Simulation summary

Calculations on an O atom (bonded to 1 In, 1 Ga and 2 Zn; 3.74 Å from the defect) at an O vacancy (charge +2; the missing O was bonded to 1 Ga and 3 Zn; nearest metals Zn at 2.1 Å, Zn at 2.3 Å, Ga at 2.9 Å, Zn at 2.9 Å and Zn at 3.4 Å) in amorphous In-Ga-Zn oxide (In:Ga:Zn = 1:1:2) with r2SCAN (remark: such values missed their lab check; a learned potential made the glass; the sign means little, as η is near 1) yield a ¹⁷O quadrupole coupling constant (C_Q) of -3.01 MHz and an EFG asymmetry parameter η of 0.95.